Calculated properties

Ba₅Ir₂O₁₀ [C222₁, orthorhombic], (110) slab, terminated by half a plane of Ba₄O₂, with O beneath | r2SCAN | energy of occupied surface states above the valence band maximum 0.20 eV | mean of the two principal surface stresses (tension positive) 0.4 N/m
Ba₂FeO₃F [P4/nmm, tetragonal], (102) slab, terminated by half a plane of O, with Fe, half a plane of Ba, O, half a plane of O and F beneath | r2SCAN+U | energy of occupied surface states above the valence band maximum 0.18 eV | onset of empty surface states below the bulk CB edge 0.43 eV | mean of the two principal surface stresses (tension positive) 0.9 N/m
PbPo [Fm-3m], (100) surface, ending in PbPo over PbPo | r2SCAN+rVV10 | energy of occupied surface states above the valence band maximum 0.10 eV | mean of the two principal surface stresses (tension positive) 0.2 N/m
AgC2N3 [Pnma], (010) surface, ending in AgC2N3 over AgC2N3 | r2SCAN+rVV10 | energy of occupied surface states above the valence band maximum 0.10 eV | mean of the two principal surface stresses (tension positive) 0.1 N/m
CuAlSe₂ [P4₂/m, tetragonal], (100) slab, terminated by half a plane of Cu, with Se beneath | r2SCAN+rVV10 | energy of occupied surface states above the valence band maximum 0.10 eV | mean of the two principal surface stresses (tension positive) 0.1 N/m
wolframite-type MgMoO4 [P2/c], (001) surface, ending in O over O | r2SCAN | energy of occupied surface states above the valence band maximum 0.12 eV | mean of the two principal surface stresses (tension positive) -0.6 N/m
Ca2AlTaO6 [P21/c], (010) surface, ending in half a plane of O over half a plane of O, Ca, O, AlTa, O, Ca and 2 O | r2SCAN | energy of occupied surface states above the valence band maximum 0.70 eV | mean of the two principal surface stresses (tension positive) 0.7 N/m
Sc₃AlO₆ [R3̄, rhombohedral], (213̄4) slab, ScO-terminated, with ScO₂ beneath | r2SCAN | energy of occupied surface states above the valence band maximum 0.75 eV | onset of empty surface states below the bulk CB edge 0.60 eV | mean of the two principal surface stresses (tension positive) 0.6 N/m
La₃CoGaS₇ [P6₃, hexagonal], (101̄0) slab, terminated by half a plane of Co, with S, S, LaS, LaS, GaS, La, S, S, S, S, La, GaS, LaS, LaS, S, S and 2 Co beneath | r2SCAN | energy of occupied surface states above the valence band maximum 0.34 eV | mean of the two principal surface stresses (tension positive) -0.1 N/m
C₄H₈K₂N₄NiO₁₀ [P2₁/c, monoclinic], (001) slab, terminated by H (out of H₂ON), with HO, half a plane of O, half a plane of O, N, K, HON (out of H₂ON) and C beneath | r2SCAN+U+rVV10 | energy of occupied surface states above the valence band maximum 0.77 eV | onset of empty surface states below the bulk CB edge 0.18 eV | mean of the two principal surface stresses (tension positive) 0.1 N/m
Ba3Si6O12N2 [P-3], (0001) surface, ending in half a plane of Ba over Ba and 3 O | r2SCAN | energy of occupied surface states above the valence band maximum 0.10 eV | mean of the two principal surface stresses (tension positive) 0.7 N/m
CaFe2O4-type BaDy₂S₄, (001) slab, S-terminated, with BaS beneath | r2SCAN+rVV10 (remark: 4f levels left out) | energy of occupied surface states above the valence band maximum 0.15 eV | mean of the two principal surface stresses (tension positive) 0.3 N/m
rock-salt BaSe [Fm3̄m, cubic], (110) slab, BaSe-terminated, with BaSe beneath | r2SCAN+rVV10 | energy of occupied surface states above the valence band maximum 0.55 eV | mean of the two principal surface stresses (tension positive) 0.5 N/m
MnGa₂F₆ [C2/c, monoclinic], (010) slab, terminated by 2 F, with 2 F beneath | r2SCAN+U | energy of occupied surface states above the valence band maximum 0.18 eV | mean of the two principal surface stresses (tension positive) 0.4 N/m
Ca₂SiO₃(OH)₂ [Pbca, orthorhombic], (001) slab, terminated by half a plane of O, with H, O, Si, Ca, 2 O and H beneath | r2SCAN | energy of occupied surface states above the valence band maximum 1.10 eV | mean of the two principal surface stresses (tension positive) 0.6 N/m
HfOS [P2₁3, cubic], (210) slab, O-terminated, with OS beneath | r2SCAN | energy of occupied surface states above the valence band maximum 0.43 eV | mean of the two principal surface stresses (tension positive) 1.8 N/m
cubic RbNiF₃, (210) slab, terminated by half a plane of RbF, with NiF₂ beneath | r2SCAN+U | energy of occupied surface states above the valence band maximum 0.50 eV | onset of empty surface states below the bulk CB edge 1.24 eV | mean of the two principal surface stresses (tension positive) 0.0 N/m
ZnRhF₅ [C2/c, monoclinic], (111̄) slab, terminated by half a plane of Rh, with F beneath | r2SCAN | energy of occupied surface states above the valence band maximum 0.25 eV | onset of empty surface states below the bulk CB edge 0.87 eV | mean of the two principal surface stresses (tension positive) -0.5 N/m
BaAl₄S₇ [Pmn2₁, orthorhombic], (100) slab, terminated by half a plane of BaS, with AlS₂ beneath | r2SCAN | energy of occupied surface states above the valence band maximum 0.53 eV | onset of empty surface states below the bulk CB edge 0.26 eV | mean of the two principal surface stresses (tension positive) -0.3 N/m
Ba₃Sb₄ [Fdd2, orthorhombic], (130) slab, Sb-terminated, with Sb and 3 Ba beneath | r2SCAN+rVV10 | energy of occupied surface states above the valence band maximum 0.33 eV | mean of the two principal surface stresses (tension positive) 0.5 N/m
parakeldyshite (Na₂ZrSi₂O₇), (110) slab, O-terminated, with Na beneath | r2SCAN | energy of occupied surface states above the valence band maximum 0.57 eV | onset of empty surface states below the bulk CB edge 0.26 eV | mean of the two principal surface stresses (tension positive) -0.2 N/m
BaBAsO5 [P3121], (10-10) surface, ending in O over O and BaAs | r2SCAN | energy of occupied surface states above the valence band maximum 0.26 eV | mean of the two principal surface stresses (tension positive) 0.9 N/m
BiAuCl6 [P-1], (101) surface, ending in Cl over Cl and 4 Cl | r2SCAN+rVV10 | energy of occupied surface states above the valence band maximum 0.11 eV | mean of the two principal surface stresses (tension positive) 0.1 N/m
TiGe₂O₆ [C2/c, monoclinic], (110) slab, O-terminated, with O and Ti beneath | r2SCAN | energy of occupied surface states above the valence band maximum 0.12 eV | mean of the two principal surface stresses (tension positive) 1.8 N/m
alpha-GdB₃O₆, (010) slab, terminated by 2 B, with 2 O beneath | r2SCAN | energy of occupied surface states above the valence band maximum 0.11 eV | mean of the two principal surface stresses (tension positive) 0.7 N/m
Li₂ZnSiO₄ [P2₁/c, monoclinic], (102̄) slab, Li-terminated, with O beneath | r2SCAN | energy of occupied surface states above the valence band maximum 0.20 eV | mean of the two principal surface stresses (tension positive) -0.3 N/m
Hf₃ZrO₈ [P1̄, triclinic], (112̄) slab, terminated by 2 O, with 2 O and 2 O beneath | r2SCAN | energy of occupied surface states above the valence band maximum 0.33 eV | mean of the two principal surface stresses (tension positive) 3.3 N/m
BaSrCa₂Se₄ [P2/m, monoclinic], (311̄) slab, BaSrCa₂Se₄-terminated, with BaSrCa₂Se₄ beneath | r2SCAN+rVV10 | energy of occupied surface states above the valence band maximum 0.53 eV | mean of the two principal surface stresses (tension positive) 0.6 N/m
Rb₃W₂Cl₉ [P6₃/mmc, hexagonal], (101̄1) slab, Cl-terminated, with Rb beneath | r2SCAN+U+rVV10 | energy of occupied surface states above the valence band maximum 0.32 eV | onset of empty surface states below the bulk CB edge 0.24 eV | mean of the two principal surface stresses (tension positive) -0.1 N/m
Y₄N₂Te₃ [P2₁/c, monoclinic], (100) slab, Te-terminated, with Te and Y beneath | r2SCAN+rVV10 | energy of occupied surface states above the valence band maximum 0.16 eV | mean of the two principal surface stresses (tension positive) 1.1 N/m
GaP₂O₆F [C2/c, monoclinic], (110) slab, O-terminated, with PO beneath | r2SCAN | energy of occupied surface states above the valence band maximum 1.35 eV | onset of empty surface states below the bulk CB edge 0.13 eV | mean of the two principal surface stresses (tension positive) 0.0 N/m
perovskite SrSnO₃ [Pnma, orthorhombic], (001) slab, terminated by 2 O, with O beneath | r2SCAN | energy of occupied surface states above the valence band maximum 0.35 eV | onset of empty surface states below the bulk CB edge 0.30 eV | mean of the two principal surface stresses (tension positive) 1.3 N/m